WC gives the (001) facet of Sr$_4$RhPt (space group C2/c, monoclinic) (8.3 Å thick film) a density of states within about 0.2 eV of the Fermi level of 0.529 states/eV per atom.
SG4 predicts that a film, in (110) orientation, of VPd$_2$Cu (approximately 8 Å thick) has a density of states within about 0.2 eV of the Fermi level of 0.912 states/eV per atom.